{"formula": "RuIn3", "sg": "P42/mnm", "case": "-3% uniaxial strain along [001]", "xc": "DFT-PBEsol", "remark": "doubtful: the gap is so narrow that the bands may be crossed or inverted", "theoretical band gap Eg [eV]": 0.08}